Simulation summary

RPA@r2SCAN run on Pt2CuAl (P4/mmm) finished: ΔE_f = -0.73 eV/atom
rev-vdW-DF2 run on CdBiO2F (P2_1/m) finished: m_e* = 0.98 mₑ
r2SCAN+rVV10 run on Y2PdMn3Ga4 (P-4m2) finished: cell volume per atom = 18.4 A^3/atom
WC run on LuPo (P63/mmc) finished: bulk modulus B_0 = 59 GPa